DFT results

r²SCAN+rVV10 predicts that the band of the bend of SiH bonded to two N and O (the lower in wavenumber of 2 such; one mode per cell) at the reacting site after the step O-SiMe3* + SiH(NMe2)3 → O-SiH(NMe2)2* + SiMe3(NMe2) (earlier: SiMe3(NMe2) binds at O-H and loses NMe2 as HNMe2) on α-cristobalite SiO2(101) with 4.9 single silanols per nm² (1.6 nm² cell) (remark: the product may have lower forms) has a participation of the named motion in the band of 68 %.

r²SCAN+rVV10 predicts that the band of the symmetric Si-C stretch of CH3 bonded to Si (mixed with the Al-N stretch of N bonded to three Al and Si; skeletal bend at Al bonded to four N; the higher in wavenumber of 2 such; one mode per cell) at the reacting site after the step SiMe3(NMe2) → SiMe3* + NMe2* on bare AlN(101̄0) surface (cell covering 0.9 square nanometres) (remark: the product may have lower forms; less sure, as it couples to atoms that were held) has a participation of the named motion in the band of 22 %.

r²SCAN+rVV10 gives the band of the bend of CH bonded to two C and two Ta (mixed with the C-C stretch of CH bonded to two C and two Ta; the 3rd highest in wavenumber of 9 such; one mode per cell) at the reacting site after the step RuCp2 → Ru(C5H5)* + C5H5* on pristine Ta(110) slab (cell covering 1.2 square nanometres) (remark: the product may have lower forms) a participation of the named motion in the band of 74 %.

r²SCAN+rVV10 predicts that the band of the bend of OH bonded to two Hf (mixed with the Hf-O stretch of OH bonded to two Hf; the 4th highest in wavenumber of 4 such; one mode per cell) at the reacting site after the step O-HfCl3* + H2O → O-HfCl2(OH)* + HCl (earlier: HfCl4 binds at O-H and loses Cl as HCl) on hydroxylated (1̄11) face of monoclinic-phase HfO₂ with singly coordinated OH at 2.3 nm⁻² and bridging OH at 2.3 nm⁻² (cell covering 1.3 square nanometres) (remark: the product may have lower forms) has a participation of the named motion in the band of 57 %.

r²SCAN+rVV10 predicts that the band of the antisymmetric La-O stretch of O bonded to three La and Mo (mixed with the La-O stretch of O bonded to La and Mo; 2 modes per cell) at the reacting site after the step MoO2Cl2 → MoO2Cl* + Cl* on bare h-La₂O₃(0001) (cell covering 1.2 square nanometres) (remark: the product may have lower forms; less sure, as it couples to atoms that were held) has a participation of the named motion in the band of 73 %.

r²SCAN+rVV10 predicts that the band of the twist of NH2 bonded to Hf and Si (mixed with the rock of NH2 bonded to Si; the higher in wavenumber of 2 such; one mode per cell) at the reacting site after the step N-H* + N-Hf(NH2)3* → (N)2Hf(NH2)2* + NH3 (earlier: HfCl4 binds at N-H and loses Cl as HCl, then NH3 replaces the grafted group's Cl with NH2, releasing HCl (three times)) on β-Si₃N₄(0001) with surface densities of 6.0 nm⁻² for NH₂ and 6.0 nm⁻² for NH (cell covering 1.5 square nanometres) (remark: the product may have lower forms) has a participation of the named motion in the band of 55 %.

r²SCAN+rVV10 gives the band of the skeletal bend at Zr bonded to six O (mixed with the skeletal bend at Zr bonded to seven O; symmetric Hf-O stretch of O bonded to Hf and two Zr; one mode per cell) at the reacting site after the step O-H* + HfCl4 → O-HfCl3* + HCl on hydroxylated m-ZrO₂(001) with 7.5 bridging OH/nm² (cell covering 1.1 square nanometres) (remark: the product may have lower forms) a participation of the named motion in the band of 22 %.

r²SCAN+rVV10 predicts that the band of the skeletal bend at C bonded to three C and Ru (mixed with the skeletal bend at CH2 bonded to two C; the highest in wavenumber of 4 such; one mode per cell) at the reacting site after the step Ru(EtCp)2 → C14H17Ru* + H* (Ru(EtCp)2 dissociates at a C-H bond of an ethyl's CH3) on iridium(111) carrying a quarter monolayer of oxygen in fcc hollows, (2×2) (cell covering 1.0 square nanometres) (remark: the product may have lower forms) has a participation of the named motion in the band of 31 %.